At the r2SCAN+rVV10 level, KUTaS6 (P312) shows a modulus of rigidity (G) of 10.1 GPa, a Young's modulus (Y) of 26.7 GPa, a Poisson ratio of 0.32, a density of 4.40 g/cc, a bulk modulus of 15.1 GPa and a universal elastic anisotropy index of 5.1.

At the r2SCAN meta-GGA level, Ag2Au intermetallic (Cm, monoclinic) shows a modulus of rigidity (G) of 29.0 GPa, a Young's modulus (Y) of 80.5 GPa, a Poisson ratio of 0.39, a density of 13.1 g/cc, a bulk modulus of 117 GPa and a universal elastic anisotropy index of 0.32.

At the r2SCAN meta-GGA level, NaMg3AlMo5O20 (P-1, triclinic) shows a modulus of rigidity (G) of 34.4 GPa, a Young's modulus (Y) of 88.6 GPa, a Poisson ratio of 0.29, a density of 3.75 g/cc, a bulk modulus of 67.9 GPa and a universal elastic anisotropy index of 0.79.

According to r2SCAN meta-GGA, the zirconium cobalt germanide ZrCo6Ge6 (P6/mmm, hexagonal) has a modulus of rigidity (G) of 110 GPa, a Young's modulus (Y) of 277 GPa, a Poisson ratio of 0.26, a density of 8.72 g/cc, a bulk modulus of 186 GPa and a universal elastic anisotropy index of 0.15. In the lab, it shows a density of 8.45 g/cm³.